Crystal & System & Theory & Remark & net number of Si atoms deposited per unit area per cycle at 100 °C [atoms/nm²] & net number of Ti atoms deposited per unit area per cycle at 100 °C [atoms/nm²] \\
\hline
thermal atomic layer deposition of TiSi₂ from Ti(C₆H₆)₂ followed by SiH₃N(CH₃)₂ on the Si/Ti-terminated (131) surface of C54-TiSi₂ (indexed with a < b < c) & doses: 10 Pa for 2 s then 100 Pa for 10 s, with 5 s purges & a mean-field microkinetic model on RPBE//rev-vdW-DF2 (worse than guessing on published processes) & this model missed its lab check; the model has no sink for the precursor's carbon, so any that stays limits growth; saturation is unsure, as dense layers rebuild the surface; no growth of TiSi2, with solid SiC favoured; that may be false, as this functional puts deposition too far uphill & 0.00 & 0.00 \\